monoclinic HfZrPtTe5S in Cm, #8 / OFR2 (remark: doubtful: it includes the strain energy of another functional's geometry) / energy of mixing from HfZrPtS6 and HfZrPtTe6 in the Cm structure: 36.27 meV/atom
monoclinic HfZrPtTeS5 in Cm, #8 / vdW-DF-cx (remark: doubtful: it includes the strain energy of another functional's geometry) / energy of mixing from HfZrPtS6 and HfZrPtTe6 in the Cm structure: 10.88 meV/atom